We ran HISS on a vacancy of Hf in monoclinic HfO2 (P21/c) (net spin 1 μB at charge +1 and 0 μB at charge 0) (remark: the same atoms are lower as another defect; such values missed their lab check) and found that its lattice relaxation energy in charge state +1, starting from the relaxed structure of charge state 0 is 1.37 eV, its Huang–Rhys factor in charge state +1, starting from the geometry of charge state 0 is 40, its effective vibrational energy ħΩ of the charge +1 state along the +1/0 configuration coordinate is 30 meV, its lattice relaxation energy in charge state 0, starting from the relaxed structure of charge state +1 is 1.58 eV, its Huang–Rhys factor in charge state 0, starting from the geometry of charge state +1 is 42 and its effective vibrational energy ħΩ of the charge 0 state along the +1/0 configuration coordinate is 34 meV. We ran HISS on an Ag interstitial defect in 4H-carborundum (P6$_3$mc) (total magnetization (μB): 1 for q = 0, 0 for q = -1, metastable minimum for q = -1) (remark: one charge is never the lowest (negative U); such values missed their lab check) and found that its lattice relaxation energy in charge state 0, starting from the relaxed structure of charge state -1 is 0.55 eV, its Huang–Rhys factor in charge state 0, starting from the geometry of charge state -1 is 12, its effective vibrational energy ħΩ of the charge 0 state along the 0/-1 configuration coordinate is 40 meV, its lattice relaxation energy in charge state -1, starting from the relaxed structure of charge state 0 is 0.51 eV, its Huang–Rhys factor in charge state -1, starting from the geometry of charge state 0 is 11 and its effective vibrational energy ħΩ of the charge -1 state along the 0/-1 configuration coordinate is 42 meV. We ran DFT-r2SCAN on Os on Si's site in β-Si3N4 (P63/m) (net spin 2 μB at charge -4 and 1 μB at charge -5, in a metastable form at charge -5) (remark: one charge is never the lowest (negative U); the spin is unsure; an unsure charge correction; such values missed their lab check) and found that its lattice relaxation energy in charge state -4, starting from the relaxed structure of charge state -5 is 0.85 eV, its Huang–Rhys factor in charge state -4, starting from the geometry of charge state -5 is 27, its effective vibrational energy ħΩ of the charge -4 state along the -4/-5 configuration coordinate is 25 meV, its lattice relaxation energy in charge state -5, starting from the relaxed structure of charge state -4 is 1.07 eV, its Huang–Rhys factor in charge state -5, starting from the geometry of charge state -4 is 31 and its effective vibrational energy ħΩ of the charge -5 state along the -4/-5 configuration coordinate is 29 meV. When a Na-for-Ga substitution in wurtzite gallium mononitride (total magnetization (μB): 2 for q = 0, 1 for q = -1) is calculated with DFT-r2SCAN (remark: such values missed their lab check), the lattice relaxation energy in charge state 0, starting from the relaxed structure of charge state -1 is 0.25 eV, the Huang–Rhys factor in charge state 0, starting from the geometry of charge state -1 is 5.0, the effective vibrational energy ħΩ of the charge 0 state along the 0/-1 configuration coordinate is 30 meV, the lattice relaxation energy in charge state -1, starting from the relaxed structure of charge state 0 is 0.25 eV, the Huang–Rhys factor in charge state -1, starting from the geometry of charge state 0 is 4.9 and the effective vibrational energy ħΩ of the charge -1 state along the 0/-1 configuration coordinate is 34 meV. We ran DFT-HSE06 on interstitial Fe next to interstitial H in diamond cubic Si (Fd-3m) (net spin 2 μB at charge +1 and 3 μB at charge 0, in a metastable form at charge 0) (remark: such values missed their lab check) and found that its lattice relaxation energy in charge state +1, starting from the relaxed structure of charge state 0 is 0.51 eV. We ran DFT-r2SCAN on a C interstitial defect in corundum (aluminum(III) oxide) (total magnetization (μB): 1 for q = +1, 0 for q = 0, metastable minimum for q = +1) (remark: one charge is never the lowest (negative U); such values missed their lab check) and found that its lattice relaxation energy in charge state +1, starting from the relaxed structure of charge state 0 is 1.36 eV, its Huang–Rhys factor in charge state +1, starting from the geometry of charge state 0 is 17, its effective vibrational energy ħΩ of the charge +1 state along the +1/0 configuration coordinate is 72 meV, its lattice relaxation energy in charge state 0, starting from the relaxed structure of charge state +1 is 1.44 eV, its Huang–Rhys factor in charge state 0, starting from the geometry of charge state +1 is 18 and its effective vibrational energy ħΩ of the charge 0 state along the +1/0 configuration coordinate is 72 meV. We ran DFT-HSE06 on a Se-for-O substitution in monoclinic indium gallium zinc oxide (P2/m) (ordered cation arrangement, at the O site with 2 Ga and 2 Zn nearest neighbours, mean distance 2.03 Å, net magnetization 1 μB in charge state +3 and 0 μB in charge state +2, metastable structure in charge state +3) (remark: one charge is never the lowest (negative U); one charge would lose its carrier to a band; from an extrapolated curve; such values missed their lab check) and found that its lattice relaxation energy in charge state +3, starting from the relaxed structure of charge state +2 is 0.83 eV and its Huang–Rhys factor in charge state +3, starting from the geometry of charge state +2 is 37. We ran HISS on a Te-for-O substitution in beta-gallium sesquioxide (C2/m) (at the O site with 3 Ga neighbors (average distance 1.91 Å), spin moment 1 μB in the +3 charge state and 0 μB in the +2 charge state) (remark: one charge is never the lowest (negative U); such values missed their lab check) and found that its lattice relaxation energy in charge state +3, starting from the relaxed structure of charge state +2 is 1.17 eV, its Huang–Rhys factor in charge state +3, starting from the geometry of charge state +2 is 46, its effective vibrational energy ħΩ of the charge +3 state along the +3/+2 configuration coordinate is 21 meV, its lattice relaxation energy in charge state +2, starting from the relaxed structure of charge state +3 is 1.30 eV, its Huang–Rhys factor in charge state +2, starting from the geometry of charge state +3 is 49 and its effective vibrational energy ħΩ of the charge +2 state along the +3/+2 configuration coordinate is 22 meV. When a C interstitial defect in wurtzite aluminium nitride (P6$_3$mc) (total magnetization (μB): 2 for q = 0, 1 for q = -1, metastable minimum for q = 0) is calculated with DFT-HSE06 (remark: the spin is unsure; such values missed their lab check), the lattice relaxation energy in charge state 0, starting from the relaxed structure of charge state -1 is 1.06 eV, the Huang–Rhys factor in charge state 0, starting from the geometry of charge state -1 is 21, the effective vibrational energy ħΩ of the charge 0 state along the 0/-1 configuration coordinate is 44 meV, the lattice relaxation energy in charge state -1, starting from the relaxed structure of charge state 0 is 1.17 eV, the Huang–Rhys factor in charge state -1, starting from the geometry of charge state 0 is 19 and the effective vibrational energy ħΩ of the charge -1 state along the 0/-1 configuration coordinate is 57 meV. When a K interstitial defect in quartz (silicon(IV) oxide) (P3$_2$21) (total magnetization (μB): 1 for q = 0, 0 for q = -1, metastable minimum for q = 0) is calculated with DFT-r2SCAN (remark: one charge is never the lowest (negative U); such values missed their lab check), the lattice relaxation energy in charge state 0, starting from the relaxed structure of charge state -1 is 2.42 eV, the Huang–Rhys factor in charge state 0, starting from the geometry of charge state -1 is 94, the effective vibrational energy ħΩ of the charge 0 state along the 0/-1 configuration coordinate is 23 meV, the lattice relaxation energy in charge state -1, starting from the relaxed structure of charge state 0 is 1.80 eV, the Huang–Rhys factor in charge state -1, starting from the geometry of charge state 0 is 57 and the effective vibrational energy ħΩ of the charge -1 state along the 0/-1 configuration coordinate is 27 meV. When the Ga vacancy in zinc-blende gallium monoarsenide (total magnetization (μB): 2 for q = -1, 1 for q = -2) is calculated with DD-r²SCAN (remark: from an extrapolated curve; such values missed their lab check), the lattice relaxation energy in charge state -1, starting from the relaxed structure of charge state -2 is 0.12 eV and the Huang–Rhys factor in charge state -1, starting from the geometry of charge state -2 is 12.